PBEsol run on beta-MgPd₃(111) [Pm-3m], 4.5 Å film finished: average nearest-neighbor distance ⟨dNN⟩ = 2.731 angstrom, extent of the slab's atomic coordinates along the surface normal = 2.265 angstrom, minimum nearest-neighbour distance = 2.728 angstrom
PBE run on Ba2AgAuBi2 [P-6m2], (11-20) surface, 10.0 Å film finished: average nearest-neighbor distance ⟨dNN⟩ = 3.023 angstrom, extent of the slab's atomic coordinates along the surface normal = 7.962 angstrom, minimum nearest-neighbour distance = 2.779 angstrom
PBEsol run on PbCl2-type barium chloride(001), 14.0 Å film finished: average nearest-neighbor distance ⟨dNN⟩ = 3.043 angstrom, extent of the slab's atomic coordinates along the surface normal = 12.57 angstrom, minimum nearest-neighbour distance = 3.006 angstrom
PBE run on Ni2Cu3 [R-3m], (10-11) surface, 4.4 Å film finished: average nearest-neighbor distance ⟨dNN⟩ = 2.390 angstrom, extent of the slab's atomic coordinates along the surface normal = 3.354 angstrom, minimum nearest-neighbour distance = 2.366 angstrom
PBE+D3(BJ) run on monoclinic VPt₂Se₆ [C2/m], 2D sheet, 2 layers (remark: doubtful: the cells may differ in a second way, such as a distortion that only some of them made, so their differences needn't come from the stated change) finished: average nearest-neighbor distance ⟨dNN⟩ = 2.476 angstrom, distance between the outermost atomic planes = 8.720 angstrom, average spacing between adjacent layers = 5.391 angstrom
PBEsol run on rhombohedral Ti₄C₃N(11-20) [R-3m], 7.6 Å film finished: average nearest-neighbor distance ⟨dNN⟩ = 2.061 angstrom, extent of the slab's atomic coordinates along the surface normal = 6.088 angstrom, minimum nearest-neighbour distance = 1.996 angstrom
PBEsol run on rhombohedral CdHgS₂(11-20) [R3m], 4.1 Å film finished: average nearest-neighbor distance ⟨dNN⟩ = 2.449 angstrom, extent of the slab's atomic coordinates along the surface normal = 2.477 angstrom, minimum nearest-neighbour distance = 2.445 angstrom
PBEsol run on orthorhombic In₃PSb₂(010) [Imm2], 13.4 Å film finished: average nearest-neighbor distance ⟨dNN⟩ = 2.636 angstrom, extent of the slab's atomic coordinates along the surface normal = 11.68 angstrom, minimum nearest-neighbour distance = 2.524 angstrom